Computed values

Task: estimate the HSE06 on r2SCAN geometries result for an O atom (bonded to 1 In and 2 Zn; 3.89 Å from the defect) at interstitial H (charge -1; as a hydroxyl; nearest metals Zn at 2.5 Å, Ga at 2.6 Å, Zn at 2.6 Å, Zn at 2.6 Å and In at 2.7 Å) in amorphous 3:1:2 indium-gallium-zinc oxide (remark: such values missed their lab check; a learned potential made the glass; it may ionize in a larger cell; metals trap two of the electrons, and in HSE06 such forms are almost never as stable as charge +1; includes a lasting rearrangement of the glass).
Answer: ¹⁷O quadrupolar coupling constant C_Q 4.35 MHz

Q: What does DFT (r2SCAN) give for an O atom (bonded to 3 In and 1 Zn; 3.28 Å from the defect) at an O vacancy holding one H (charge +1; as H on metal; the missing O was bonded to 1 Ga and 3 Zn; nearest metals Zn at 1.8 Å, Zn at 1.9 Å, Zn at 2.6 Å, Ga at 3.0 Å and In at 3.4 Å) in amorphous form of InGaZnO$_4$ (remark: such values missed their lab check; a learned potential made the glass)?
A: The ¹⁷O quadrupolar coupling constant C_Q is -3.20 MHz and the quadrupole asymmetry parameter η is 0.39.

Q: What does DFT (r2SCAN) give for an O atom (neighbours Ga at 1.88 Å (which has 5 O), Zn at 1.90 Å (3 O), In at 2.22 Å (6 O), In at 2.51 Å (6 O); 3.14 Å from the defect) at an O vacancy holding one H (charge +1; as H on metal; the missing O was bonded to 1 Ga and 2 Zn; nearest metals Ga at 1.8 Å, Zn at 2.0 Å, Zn at 2.3 Å, Zn at 2.9 Å and Zn at 3.2 Å) in amorphous 5:1:3 indium-gallium-zinc oxide (remark: such values missed their lab check; a learned potential made the glass)?
A: The ¹⁷O quadrupolar coupling constant C_Q is 3.07 MHz and the quadrupole asymmetry parameter η is 0.24.